Simulation summary

HSE06 gives Sc₅Sn₃ (P6₃/mcm) a heat of formation of -0.75 eV/atom.
PBE0 predicts that alpha-BeSO₄ has a calculated Eg of 9.88 eV.